r²SCAN predicts that an O atom (bonded to 2 In and 1 Zn; 3.24 Å from the defect) at interstitial H (charge -1; as H on metal; nearest metals Ga at 1.6 Å, In at 2.2 Å, Zn at 3.5 Å, Zn at 3.8 Å and In at 4.0 Å) in amorphous InGaZnO4 of low density (4.75 g/cm³) (remark: such values missed their lab check; a learned potential made the glass; usually not the lowest form at this charge) has a C_Q(¹⁷O) of 4.14 MHz and a quadrupolar asymmetry of 0.51.

r²SCAN predicts that an O atom (bonded to 2 In, 1 Ga and 1 Zn; 2.36 Å from the defect) at interstitial H (charge -1; as H on metal; nearest metals In at 1.8 Å, In at 2.1 Å, Zn at 2.2 Å, Zn at 2.8 Å and Ga at 3.0 Å) in amorphous In-Ga-Zn oxide (In:Ga:Zn = 4:1:1) (remark: such values missed their lab check; a learned potential made the glass; the structure isn't a minimum in HSE06; usually not the lowest form at this charge) has a C_Q(¹⁷O) of -1.97 MHz and a quadrupolar asymmetry of 0.59.

r2SCAN with semicore states gives an O atom (bonded to 1 In, 1 Ga and 1 Zn at 1.95 to 2.10 Å) in amorphous In-Ga-Zn oxide (In:Ga:Zn = 4:2:3) (defect-free, quenched sample 2) (remark: such values missed their lab check; a learned potential made the glass) a C_Q(¹⁷O) of 5.17 MHz.

HSE06 on r2SCAN geometries gives an O atom (bonded to 1 Ga and 2 Zn; 3.02 Å from the defect) at an O vacancy (charge +2; the missing O was bonded to 2 Ga and 1 Zn; nearest metals Zn at 2.6 Å, Ga at 3.0 Å, Zn at 3.1 Å, Ga at 3.1 Å and In at 3.1 Å) in a-InGaZnO (In:Ga:Zn = 1:1:4) (remark: such values missed their lab check; a learned potential made the glass; includes a lasting rearrangement of the glass) a C_Q(¹⁷O) of 5.28 MHz.

r2SCAN with semicore states predicts that an O atom (bonded to 3 In and 1 Zn at 2.07 to 2.36 Å) in a-InGaZnO (In:Ga:Zn = 3:1:2) (sample 5, generated by quenching, no defect introduced) (remark: such values missed their lab check; a learned potential made the glass) has a C_Q(¹⁷O) of -3.06 MHz.

LAK on r2SCAN geometries gives an O atom (bonded to 1 In, 1 Ga and 1 Zn at 1.80 to 2.13 Å) in a-InGaZnO (In:Ga:Zn = 2:3:1) (sample 2, generated by quenching, no defect introduced) (remark: such values missed their lab check; a learned potential made the glass) a C_Q(¹⁷O) of 5.77 MHz.

HSE06 on r2SCAN geometries gives an O atom (bonded to 3 Ga; 3.83 Å from the defect) at an O vacancy (charge +2; the missing O was bonded to 3 Ga; nearest metals Ga at 2.0 Å, Ga at 2.2 Å, Ga at 2.3 Å, Ga at 3.2 Å and Ga at 3.9 Å) in amorphous In-Ga oxide (In:Ga = 1:5) (remark: such values missed their lab check; a learned potential made the glass) a C_Q(¹⁷O) of 5.34 MHz.

r2SCAN with semicore states predicts that an O atom (bonded to 1 Ga and 3 Zn at 1.85 to 2.11 Å) in amorphous In-Ga-Zn oxide (In:Ga:Zn = 1:3:6) (defect-free, quenched sample 3) (remark: such values missed their lab check; a learned potential made the glass; the sign means little, as η is near 1) has a C_Q(¹⁷O) of -3.31 MHz.

r2SCAN with semicore states predicts that an O atom (bonded to 4 Zn at 1.86 to 2.18 Å) in a-InGaZnO (In:Ga:Zn = 1:1:2) (sample 6, generated by quenching, no defect introduced) (remark: such values missed their lab check; a learned potential made the glass) has a C_Q(¹⁷O) of -1.89 MHz.

HSE06 on r2SCAN geometries predicts that an O atom (bonded to 4 In; 3.06 Å from the defect) at an O vacancy (charge 0; the missing O was bonded to 4 In; nearest metals In at 1.9 Å, In at 2.1 Å, In at 2.3 Å, In at 2.3 Å and In at 3.4 Å) in a-InGaZnO (In:Ga:Zn = 10:1:1) (remark: such values missed their lab check; a learned potential made the glass) has a C_Q(¹⁷O) of 2.18 MHz.

r²SCAN gives an O atom (bonded to 1 In and 2 Ga; 3.39 Å from the defect) at an O vacancy (charge +2; the missing O was bonded to 1 In and 2 Ga; nearest metals Ga at 2.0 Å, Ga at 2.1 Å, In at 2.2 Å, Ga at 3.2 Å and In at 3.2 Å) in amorphous In-Ga oxide (In:Ga = 3:1) (remark: such values missed their lab check; a learned potential made the glass) a C_Q(¹⁷O) of 5.54 MHz and a quadrupolar asymmetry of 0.12.

r²SCAN gives an O atom (bonded to 2 In, 1 Ga and 1 Zn; 2.76 Å from the defect) at an O vacancy (charge +2; the missing O was bonded to 2 In and 1 Zn; nearest metals Zn at 2.2 Å, In at 2.3 Å, In at 2.7 Å, Zn at 3.2 Å and In at 3.3 Å) in amorphous In-Ga-Zn oxide (In:Ga:Zn = 5:1:3) (remark: such values missed their lab check; a learned potential made the glass) a C_Q(¹⁷O) of -1.74 MHz and a quadrupolar asymmetry of 0.64.

LAK on r2SCAN geometries gives an O atom (bonded to 2 In, 1 Ga and 1 Zn; 2.81 Å from the defect) at an O vacancy holding two H (charge 0; as two H on metals; the missing O was bonded to 1 In, 1 Ga and 2 Zn; nearest metals Ga at 1.9 Å, Zn at 2.1 Å, Zn at 2.1 Å, In at 2.4 Å and Zn at 3.3 Å) in a-InGaZnO (In:Ga:Zn = 2:1:3) (remark: such values missed their lab check; a learned potential made the glass) a C_Q(¹⁷O) of 2.91 MHz.

LAK on r2SCAN geometries gives an O atom (of a hydroxyl; neighbours Zn at 2.07 Å (which has 4 O), Zn at 2.11 Å (4 O), In at 2.23 Å (5 O); H at 0.992 Å; 0.99 Å from the defect) at interstitial H (charge -1; as a hydroxyl; nearest metals Zn at 2.1 Å, In at 2.4 Å, Zn at 2.5 Å, Zn at 2.6 Å and Zn at 2.9 Å) in a-InGaZnO (In:Ga:Zn = 5:1:6) (remark: such values missed their lab check; a learned potential made the glass; the structure isn't a minimum in HSE06; it may ionize in a larger cell; metals trap two of the electrons, and in HSE06 such forms are almost never as stable as charge +1; includes a lasting rearrangement of the glass) a C_Q(¹⁷O) of -4.59 MHz and a quadrupolar asymmetry of 0.43.

HSE06 on r2SCAN geometries predicts that an O atom (neighbours Ga at 1.89 Å (which has 3 O), Zn at 1.98 Å (4 O), Zn at 2.06 Å (5 O), Zn at 2.08 Å (5 O); 2.72 Å from the defect) at an O vacancy (charge 0; the missing O was bonded to 3 Ga; nearest metals Ga at 1.4 Å, Ga at 1.6 Å, Ga at 3.3 Å, Zn at 3.3 Å and Zn at 3.3 Å) in amorphous In-Ga-Zn oxide (In:Ga:Zn = 1:3:2) (remark: such values missed their lab check; a learned potential made the glass) has a C_Q(¹⁷O) of 3.22 MHz and a quadrupolar asymmetry of 0.30.

LAK on r2SCAN geometries predicts that an O atom (bonded to 3 In and 1 Ga; 2.09 Å from the defect) at interstitial H (charge -1; as a hydroxyl; nearest metals In at 2.4 Å, In at 2.5 Å, In at 2.6 Å, Ga at 2.8 Å and In at 3.1 Å) in amorphous In-Ga mixed oxide with a molar In-to-Ga ratio of 2:1 (remark: such values missed their lab check; a learned potential made the glass; the structure isn't a minimum in HSE06; it may ionize in a larger cell; metals trap two of the electrons, and in HSE06 such forms are almost never as stable as charge +1) has a C_Q(¹⁷O) of 3.30 MHz.

HSE06 on r2SCAN geometries gives an O atom (bonded to 3 Ga at 1.79 to 2.08 Å) in a-InGaZnO (In:Ga:Zn = 2:2:1) (sample 4, generated by quenching, no defect introduced) (remark: such values missed their lab check; a learned potential made the glass) a C_Q(¹⁷O) of 4.53 MHz.

LAK on r2SCAN geometries gives an O atom (bonded to 3 Ga; 3.84 Å from the defect) at an O vacancy holding two H (charge +2; as one H on metal and a hydroxyl; the missing O was bonded to 4 Ga; nearest metals Ga at 1.8 Å, Ga at 2.1 Å, Ga at 2.2 Å, Ga at 2.4 Å and Ga at 3.3 Å) in amorphous Ga<sub>2</sub>O<sub>3</sub> (remark: such values missed their lab check; a learned potential made the glass) a C_Q(¹⁷O) of 4.05 MHz.

r²SCAN gives an O atom (bonded to 3 In at 2.07 to 2.15 Å) in amorphous In-Zn mixed oxide with a molar In-to-Zn ratio of 5:1 (sample 2, generated by quenching, no defect introduced) (remark: such values missed their lab check; a learned potential made the glass) a C_Q(¹⁷O) of 1.97 MHz and a quadrupolar asymmetry of 0.52.

r²SCAN gives an O atom (bonded to 1 Ga and 2 Zn; 3.33 Å from the defect) at an O vacancy holding one H (charge +1; as H on metal; the missing O was bonded to 1 In and 2 Ga; nearest metals In at 1.9 Å, Ga at 2.4 Å, Ga at 2.7 Å, Zn at 3.2 Å and Zn at 3.3 Å) in amorphous In-Ga-Zn oxide (In:Ga:Zn = 2:1:1) (remark: such values missed their lab check; a learned potential made the glass) a C_Q(¹⁷O) of 4.50 MHz and a quadrupolar asymmetry of 0.34.

r²SCAN predicts that an O atom (bonded to 2 In and 2 Ga; 3.43 Å from the defect) at an O vacancy holding one H (charge -1; as H on metal; the missing O was bonded to 3 In and 1 Ga; nearest metals In at 2.0 Å, Ga at 2.1 Å, In at 2.2 Å, In at 2.4 Å and Ga at 3.2 Å) in amorphous In-Ga mixed oxide with a molar In-to-Ga ratio of 1:1 (remark: such values missed their lab check; a learned potential made the glass; it may ionize in a larger cell; metals trap two of the electrons, and in HSE06 such forms are almost never as stable as charge +1) has a C_Q(¹⁷O) of 3.01 MHz and a quadrupolar asymmetry of 0.09.